DFT results

Crystal	Space group	Theory	Result
Cu-Au-Al compound CuAuAl	Ama2, orthorhombic	DFT-r2SCAN	unscreened Drude plasma energy 7.44 eV; minimum unscreened ħω_p over polarizations 6.62 eV; lowest plasmon excitation energy 15.24 eV; localized surface plasmon resonance quality factor −ε$_1$/ε$_2$ at 633 nm 0.55; solar absorptance α$_s$ (opaque) 32 %; luminous transmittance T$_{lum}$ for a 10 nm thin film 31 %
LiZrNiGa	F-43m	DFT-r2SCAN	per-atom electron population of the occupied Zr(4d) states 3.3; DOS-weighted average of E − E$_{VBM}$ over occupied Zr 4d states -1.59 eV; per-atom electron population of the occupied Ni(3d) states 8.8; DOS-weighted average of E − E$_{VBM}$ over occupied Ni 3d states -1.72 eV; per-atom electron population of the occupied Ga(4s) states 1.2; DOS-weighted average of E − E$_{VBM}$ over occupied Ga 4s states -6.45 eV
CCuNb$_2$ MAX phase	-	DFT-r2SCAN	mean interband ε″ (800–2500 nm) 33
hafnium telluride (HfTe$_3$)	Cmcm, orthorhombic	r2SCAN+rVV10	Hf 5d contribution to N(E$_F$) in states per eV per Hf atom 0.17; Te 5s contribution to N(E$_F$) in states per eV per Te atom 0.014; Te 5p contribution to N(E$_F$) in states per eV per Te atom 0.27
NaBa2ReO6	Fm-3m	r2SCAN shifted to the HSE06 gap	photon energy hν at the 10 per micron onset of direct absorption 3.91 eV; α at 589 nm (direct transitions only) 0.00 per μm; ideal solar cell efficiency η (thickness L = 0.5 μm, direct absorption) 0.8 %
C$_{14}$H$_{12}$Cl$_3$N$_5$Os	C2/c, monoclinic	DFT-HSE06	calculated energy gap 2.78 eV
strontium palladium tin germanide (Sr$_3$PdSn$_3$Ge$_2$)	P$\bar{6}$2m, hexagonal	DFT-r2SCAN	volume-normalized absorption cross section of a small nanosphere in water (400–700 nm) 16 μm²/μm³; volume-normalized absorption cross section of a small nanosphere in water (700–1350 nm) 5.9 μm²/μm³
As$_3$GeLa$_8$Se$_4$	R$\bar{3}$m, rhombohedral	r2SCAN+rVV10	principal component of the electric field gradient at the germanium site 0.78 ×10²¹ V/m²; η$_Q$(Ge) 0.00; modulus of the germanium nuclear quadrupole coupling e²Qq/h 3.70 MHz; highest Ge NQR frequency 0.616 MHz; principal component of the electric field gradient at the arsenic site 1.33 ×10²¹ V/m²; η$_Q$(As) 0.62